When a nanosheet of ordered WS1.5Se0.5 (Pc, monoclinic) (1 layer) is calculated with HSE06+D3, the computed smallest direct gap is 2.376 eV.
We ran HSE06 hybrid DFT on the (010) surface of Ba5SnS6 (C2/m, monoclinic) (19.9 Å film) and found that its computed smallest direct gap is 2.558 eV.
We ran r2SCAN+D3(BJ) on a nanosheet of SrHI (P4/nmm, tetragonal) (1 layer) and found that its computed smallest direct gap is 4.609 eV.
When the (101) surface of Cu2ZnBr4 (I-42m, tetragonal) (5.0 Å film) is calculated with EV93, the computed smallest direct gap is 2.104 eV.